Simulation summary

Task: estimate the PET-OMat-S (machine-learned potential) result for monoclinic Pt₁₀NiPd in No. 10 (remark: without LO-TO splitting).
Answer: ω_max(Γ) 195 1/cm

Task: estimate the SevenNet-0 (machine-learned potential) result for tetragonal Sc₆In₂BN in No. 123 (remark: without LO-TO splitting).
Answer: ω_max(Γ) 566 1/cm